tin ditelluride (#166) by TASK → average DOS within approximately ±0.2 eV of the Fermi level 0.295 states/eV per atom